Computed values

Q: What does HSE06 hybrid DFT give for the (100) surface plane of MgTl2Cl4 (#12) (11.6 Å thick film)?
A: The calculated minimum direct band gap is 4.554 eV.